According to HSE06 on r²SCAN geometries, an O atom (bonded to 2 In and 1 Zn; 2.42 Å from the defect) at an O vacancy (charge +2; the missing O was bonded to 1 In, 1 Ga and 1 Zn; nearest metals In at 2.2 Å, Zn at 2.2 Å, Ga at 2.8 Å, Zn at 3.1 Å and In at 3.5 Å) in amorphous InGaZnO4 of low density (5.24 g/cm³) (remark: such values missed their lab check; a learned potential made the glass; includes a lasting rearrangement of the glass) has a quadrupole coupling C_Q of ¹⁷O of -5.55 MHz. According to HSE06 on r²SCAN geometries, an O atom (bonded to 3 Ga; 3.19 Å from the defect) at interstitial H (charge -1; as a hydroxyl; nearest metals Ga at 2.6 Å, Ga at 2.6 Å, In at 2.8 Å, Ga at 3.1 Å and Ga at 3.1 Å) in amorphous In-Ga-O with In:Ga = 1:5 (remark: such values missed their lab check; a learned potential made the glass; metals trap two of the electrons, and in HSE06 such forms are almost never as stable as charge +1) has a quadrupole coupling C_Q of ¹⁷O of 5.48 MHz. At the r²SCAN level, an O atom (bonded to 3 In and 1 Ga; 3.21 Å from the defect) at interstitial H (charge +1; as a hydroxyl; nearest metals Zn at 2.3 Å, In at 2.6 Å, In at 2.7 Å, In at 2.9 Å and In at 2.9 Å) in amorphous In-Ga-Zn oxide (In:Ga:Zn = 2:1:1) (remark: such values missed their lab check; a learned potential made the glass) shows a quadrupole coupling C_Q of ¹⁷O of -3.48 MHz and a field-gradient asymmetry η of 0.48. According to HSE06 on r²SCAN geometries, an O atom (bonded to 2 In and 1 Ga; 3.03 Å from the defect) at interstitial H (charge -1; as a hydroxyl; nearest metals In at 2.6 Å, In at 2.6 Å, In at 2.6 Å, In at 2.8 Å and In at 3.1 Å) in amorphous In-Ga-O with In:Ga = 3:1 (remark: such values missed their lab check; a learned potential made the glass; it may ionize in a larger cell; metals trap two of the electrons, and in HSE06 such forms are almost never as stable as charge +1; includes a lasting rearrangement of the glass) has a quadrupole coupling C_Q of ¹⁷O of 3.52 MHz.